DFT (r2SCAN) gives Ge and Lu on each other's sites in Lu2GeO5 (P21/c) (charge: 0) an energy to exchange two nearby atoms of 2.80 eV.
DFT (r2SCAN) predicts that Hf and Ti on each other's sites in hafnium titanate (I41/a) (charge: 0) has an energy to exchange two nearby atoms of 1.01 eV.
DFT (r2SCAN) predicts that Rh and Sn on each other's sites in TbRhSn (P-62m) (charge: 0) has an energy to exchange two nearby atoms of 1.84 eV.
DFT (r2SCAN) gives Al and Ti on each other's sites in 413 MAX phase AlTi4N3 (charge: 0) an energy to exchange two nearby atoms of 2.96 eV.
r²SCAN+rVV10 gives Cd and Zn on each other's sites in CdZn3Se4 (P-4m2) (charge: 0) an energy to exchange two nearby atoms of 0.01 eV.
DFT (r2SCAN) predicts that Ir and Si on each other's sites in Ir2Si (Pnma) (charge: 0) has an energy to exchange two nearby atoms of 2.53 eV.
r²SCAN+U predicts that Ba and Ni on each other's sites in Ba3NiO4 (R-3) (charge: 0) (remark: ends as another defect, in which an exchanged atom lies far from the site that it was given) has an energy to exchange two nearby atoms of 2.64 eV.
r²SCAN+rVV10 predicts that Hf and S on each other's sites in HfS2 (R-3m) (charge: 0) (remark: ends as another defect, in which an exchanged atom lies far from the site that it was given) has an energy to exchange two nearby atoms of 9.54 eV.
r²SCAN+rVV10 gives O and S on each other's sites in sulfur trioxide (P21/c) (charge: 0) (remark: ends as another defect, in which an exchanged atom lies far from the site that it was given) an energy to exchange two nearby atoms of 6.70 eV.
DFT (r2SCAN) predicts that Be and Zn on each other's sites in Zn3BeS4 (I-42m) (charge: 0) has an energy to exchange two nearby atoms of 0.11 eV.
r²SCAN+rVV10 predicts that Ta and W on each other's sites in Ta2W2O11 (R-3m) (charge: 0) has an energy to exchange two nearby atoms of 1.31 eV.
DFT (r2SCAN) predicts that Nb and Se on each other's sites in Nb2Se3 (P21/m) (charge: 0) has an energy to exchange two nearby atoms of 6.15 eV.
DFT (r2SCAN) gives La and Mo on each other's sites in La6MoO12 (R-3) (charge: 0) an energy to exchange two nearby atoms of 1.45 eV.
DFT (r2SCAN) gives Ba and Lu on each other's sites in Ba3Lu4O9 (R3) (charge: 0) an energy to exchange two nearby atoms of 1.94 eV.
DFT (r2SCAN) predicts that Fe and Ge on each other's sites in monoclinic iron germanide (charge: 0) has an energy to exchange two nearby atoms of 1.51 eV.
r²SCAN+rVV10 gives In and Te on each other's sites in NaCl-type indium monotelluride (charge: 0) an energy to exchange two nearby atoms of 1.39 eV.
DFT (r2SCAN) gives Ca and Mo on each other's sites in scheelite-type calcium molybdate (charge: 0) (remark: ends as another defect, in which an exchanged atom lies far from the site that it was given) an energy to exchange two nearby atoms of 5.68 eV.
DFT (r2SCAN) gives Ni and Si on each other's sites in beta1-trinickel silicide (charge: 0) an energy to exchange two nearby atoms of 1.54 eV.
DFT (r2SCAN) gives C and N on each other's sites in yttrium carbodiimide (C2/m) (charge: 0) an energy to exchange two nearby atoms of 2.80 eV.
DFT (r2SCAN) predicts that Ga and Sr on each other's sites in SrGa2As2 (P2/m) (charge: 0) has an energy to exchange two nearby atoms of 1.78 eV.
DFT (r2SCAN) predicts that B and Y on each other's sites in YBO2Se (Cmc21) (charge: 0) (remark: ends as another defect, in which an exchanged atom lies far from the site that it was given) has an energy to exchange two nearby atoms of 4.64 eV.
DFT (r2SCAN) gives Cu and Te on each other's sites in Y5Cu2Te (I4/mcm) (charge: 0) an energy to exchange two nearby atoms of 1.27 eV.
r²SCAN+U predicts that As and Co on each other's sites in CoAs2O6 (P-31m) (charge: 0) has an energy to exchange two nearby atoms of 4.30 eV.
DFT (r2SCAN) predicts that Cu and Na on each other's sites in NaCuO (I4/mmm) (charge: 0) has an energy to exchange two nearby atoms of 1.64 eV.
DFT (r2SCAN) predicts that Ru and Sc on each other's sites in Sc3RuC4 (Immm) (charge: 0) has an energy to exchange two nearby atoms of 2.77 eV.
DFT (r2SCAN) gives Ag and Ru on each other's sites in La2RuAgN (P4/mmm) (charge: 0) an energy to exchange two nearby atoms of 2.38 eV.
DFT (r2SCAN) predicts that As and Ga on each other's sites in alpha-quartz-type GaAsO4 (P3121) (charge: 0) has an energy to exchange two nearby atoms of 3.15 eV.
r²SCAN+rVV10 predicts that S and W on each other's sites in 2H-WS2 (P63/mmc) (charge: 0) has an energy to exchange two nearby atoms of 9.82 eV.
DFT (r2SCAN) predicts that As and Pt on each other's sites in sperrylite (platinum diarsenide) (charge: 0) has an energy to exchange two nearby atoms of 4.40 eV.
r²SCAN+U gives Ba and V on each other's sites in BaV3O8 (P21/m) (charge: 0) (remark: ends as another defect, in which an exchanged atom lies far from the site that it was given) an energy to exchange two nearby atoms of 3.22 eV.
DFT (r2SCAN) gives Hf and Si on each other's sites in HfSiSe (P4/nmm) (charge: 0) an energy to exchange two nearby atoms of 4.95 eV.
DFT (r2SCAN) gives B and Mn on each other's sites in tetragonal dimanganese boride (charge: 0) (remark: ends as another defect, in which an exchanged atom lies far from the site that it was given) an energy to exchange two nearby atoms of 3.34 eV.